Computed values

* missing O atom near the interface of amorphous HfO$_2$ with amorphous SiO$_2$, 0.8 Å into the a-SiO$_2$ from interface 1: TASK (remark: one site in one model; a metastable level in HSE06; a nearby site is lower; a lower state of another sort isn't counted; includes a wider rearrangement of the stack; an unsure charge correction; the same calculation in HSE06 missed its lab check) thermodynamic charge-state transition energy (-1/-2) measured from the valence band top of amorphous HfO$_2$ 4.11 eV